Simulation summary

## amorphous InGaZnO₄ with a low mass density of 5.24 g cm⁻³, Ga atom (bonded to 4 O; 2.97 Å from the defect) at an O vacancy holding one H (charge -1; as H on metal; the missing O was bonded to 2 In and 2 Zn; nearest metals Zn at 2.1 Å, In at 2.2 Å, In at 2.3 Å, Zn at 2.3 Å and Ga at 3.4 Å)
r2SCAN results
remark: not checked against measurements; a learned potential made the glass; it may ionize in a larger cell; metals trap two of the electrons, and in HSE06 such forms are almost never as stable as charge +1; without the cell's charged background, about 0.2 eV higher per unit of positive charge; with the core hole its sign may differ
initial-state Ga 1s binding-energy shift (relative to its element's mean in the defect-free film): 0.06 eV
initial-state Ga 1s binding-energy shift (relative to the same atom without the defect): 0.09 eV